{"compound": "Ta4CuGa", "space_group": "I422, no. 97", "method": "PBEsol", "ρ_0λ within the basal plane [10⁻¹⁶ Ω m²]": 21.33, "ρλ along the c-axis [10⁻¹⁶ Ω m²]": 11.79, "isotropic Poisson ratio (VRH)": 0.276, "longitudinal wave velocity of the polycrystalline aggregate [km s⁻¹]": 4.932, "polycrystalline transverse sound velocity [km s⁻¹]": 2.744, "θ_D from elastic constants [K]": 360.4}